First-principles data

r²SCAN gives Ti₄O₃N in Pm3̄m, cubic a bulk elastic modulus of 229 GPa.

Measurements on BeSe (F-43m) find a density of 4.315 g/cm³ (sphalerite) and a cohesive energy of 725 kJ/mol, or 3.76 eV per atom (heats of formation). r²SCAN predicts that B3 beryllium selenide has a calculated density of 4.25 g cm⁻³ and a cohesive energy (E_coh) of 4.10 eV/atom.